DFT results

Calculations on an isolated slab with 10 metal-atom layers built from bulk ferroelectric Pca21 Hf0.5Zr0.5O2 in the (111) orientation (polar axis c, Hf and Zr in alternate planes, bare) with r2SCAN+rVV10 (remark: not checked against measurements) yield a mean QTAIM charge of the cations in cation plane 1 from the surface at the positive end of the polarization of 2.64 e, a mean QTAIM charge of the cations in cation plane 2 from the surface at the positive end of the polarization of 2.67 e, a mean QTAIM charge of the cations in cation plane 3 from the surface at the positive end of the polarization of 2.67 e, a mean QTAIM charge of the cations in cation plane 4 from the surface at the positive end of the polarization of 2.67 e, a mean QTAIM charge of the cations in cation plane 5 from the surface at the positive end of the polarization of 2.67 e and a mean QTAIM charge of the cations in cation plane 6 from the surface at the positive end of the polarization of 2.67 e.